Formula & Symmetry & System & Method & Remark & Result \\
\hline
thermal atomic layer deposition of TaSi₂ from TaBr₅, followed by SiCl₄ and then H₂, on the Si-terminated TaSi₂(101̄2) surface & - & doses: 10 Pa for 2 s then 100 Pa for 10 s then 100 Pa for 10 s, with 5 s purges & a mean-field microkinetic model on rev-vdW-DF2 (worse than guessing on published processes) & this model missed its lab check; some by-products' volatility is assumed; no growth of TaSi2; that may be false, as this functional puts deposition too far uphill & net growth per cycle (GPC) of Si at 300 °C -0.059 atoms/nm²; net growth per cycle (GPC) of Ta at 300 °C -0.029 atoms/nm² \\
amorphous In-Ga-Zn oxide (In:Ga:Zn = 5:1:6) & - & O atom (bonded to 2 In and 1 Zn; to 2 In and 2 Zn without the defect; 1.79 Å from the defect) at an O vacancy (charge +2; the missing O was bonded to 2 In and 2 Zn; nearest metals In at 2.5 Å, Zn at 2.6 Å, Zn at 2.6 Å, Zn at 2.6 Å and In at 2.7 Å) & LAK on r2SCAN geometries & such values missed their lab check; a learned potential made the glass & ¹⁷O quadrupolar coupling constant C_Q 3.11 MHz \\
the gas-phase dissociative electron attachment e⁻ + SiEt2Cl2 → SiEtCl2 + C2H5⁻ & - & - & PBE0-D3(BJ)//ωB97X-D3(BJ) & not checked against measurements & thermochemical reaction threshold ΔE(0 K) 4.02 eV \\
Si₀.₅Ge₀.₅(100)-(2×1) with its dimer atoms each bearing one F & - & etch step (*Ge)(*GeF)(*Si)SiF → the surface without it + SiF2(g) (SiF2 leaving, with its neighbour's F), site with one Si atom initially bonded to one F (1.59 Å), one Si (2.36 Å) and two Ge (2.39, 2.47 Å), 1.22 nm² surface cell & r2SCAN+rVV10 & for the first to leave a perfect terrace; one random arrangement of the alloy; other bonds change too & zero-point correction to the reaction energy to the separated products -0.09 eV \\
H–Si(100)(2×1) with one Si–H bond per dimer atom & - & Cl atom (bonded to Zr; one of 4 alike) of intact adsorbed ZrCl4, surface coverage 0.85 nm⁻² & PBEsol ΔSCF on r2SCAN+rVV10 geometries & its lab check passed, but had no case like this & Cl 2p3/2 binding energy (referenced to the vacuum level of the adsorbate-free surface, calibrated to one measured line) 204.22 eV \\
bare amorphous InGaZnO4 & - & C atom (in C6H15InN; bonded to 2 H, C and In) of reacted (3-dimethylaminopropyl)dimethylindium (split into C6H15InN (on O) and CH3 (on In)), coverage 0.86 per nm² & HSE06 ΔSCF on r2SCAN+rVV10 geometries & its lab check passed, but had no case like this; one small patch, and a learned potential made the glass; other products may be lower & C 1s binding energy (referenced to the vacuum level of the adsorbate-free surface, calibrated to one measured line) 289.70 eV \\
pristine Rh(111) & - & C atom (bonded to H and 2 C, and to Rh of the surface; one of 6 alike) of intact adsorbed benzene, surface coverage 1.01 nm⁻² & RPBE ΔSCF on r2SCAN+rVV10 geometries & its lab check passed, but had no case like this & EB(C 1s) (EF = 0, calibrated to one experimental line) 284.30 eV \\
chlorinated rutile TiO2(110), with 2.6 terminal Cl and 2.6 bridging Cl per nm² & - & surface Ti atom (bonded to 5 O and Cl; 2.5 Å below the surface's top heavy atom; one of 7 alike) & r2SCAN on r2SCAN+rVV10 geometries & - & Bader atomic charge q(Ti) in the electronic ground state 2.28 e; Ti Bader charge (core-hole state, incl. hole charge) 2.06 e; full span of initial-state Ti 2p3/2 XPS shifts within the set of like atoms (highest − lowest) 0.39 eV \\
Pt(PF₃)₄–purge–SiH₄–purge sequence for thermal ALD of PtSi on the Si-terminated PtSi(011) substrate (lattice constants b < a < c) & - & doses: 10 Pa for 2 s then 100 Pa for 10 s, with 5 s purges & a mean-field microkinetic model on optB88-vdW//rev-vdW-DF2 (worse than guessing on published processes) & this model missed its lab check; growth from the precursor alone may be false; its growth probably isn't truly self-limited; saturation is unsure, as dense layers rebuild the surface & T_min of the ALD window (scan range 50–400 °C) 175 °C; upper temperature limit of the ALD window (scanned from 50 to 400 °C) 250 °C \\
monoclinic HfO2 & P21/c & interstitial C, net spin 1 μB at charge -1 and 0 μB at charge -2, in a metastable form at charge -1 & DD-r2SCAN & one charge is never the lowest (negative U); the host also self-traps holes; such barriers missed their lab check, and real ones can be far lower & ΔEb for h⁺ capture (Marcus), initial charge state -2 1.55 eV \\
amorphous 3:1:1 indium-gallium-zinc oxide & - & O atom (bonded to 4 In; 3.93 Å from the defect) at interstitial H (charge -1; as H on metal; nearest metals In at 1.8 Å, In at 2.2 Å, Ga at 2.9 Å, In at 3.0 Å and Zn at 3.7 Å) & LAK on r2SCAN geometries & such values missed their lab check; a learned potential made the glass; usually not the lowest form at this charge; includes a lasting rearrangement of the glass & ¹⁷O quadrupolar coupling constant C_Q 1.35 MHz \\
polar Pca2₁ phase of ZrO₂ with 6.25 cat.% Ge & - & (111) epitaxial film, 0% biaxial strain, alloy modeled by one Zr₃₀Ge₂O₆₄ SQS & r2SCAN & not checked against measurements & cell length a 5.328 angstrom; b 5.044 angstrom; cell length c 5.075 angstrom \\